Computed values

Sc2TiO5 in Cmc21, element: O | r2SCAN+U | energy of a vacancy of O in a face 5.84 eV
NaRhSe2 (10-13) surface in P-3m1 | r2SCAN+rVV10 | surface energy 0.77 J/m2
InS3Sc in I41/amd, element: In | DFT (r2SCAN) | mean screening shift of In 3d5/2 0.94 eV
columbite titanium dioxide | a search for hops corrected in HSE06 (with a learned potential, which alone relaxed some or all structures) | migration barrier for interstitial H in all three directions, by HSE06 1.228 eV
magnesium selenite in Pnma | hybrid DFT (HSE06) | magnetic moment 0.00 μB/atom
Ca8La8Fe8Sn7RuO48 in P1 | r2SCAN+U (remark: the magnetic order is undecided) | largest atomic moment 4.02 μB | magnetisation 0.02 T | lead of parallel spins over the best other order -20 meV per magnetic atom
ErPtSi in Pnma | DFT (r2SCAN) | shear modulus 71 GPa | Young's modulus 183 GPa
O40Pb24SnTi7 in P1 | PBE0 | band gap by PBE0 4.16 eV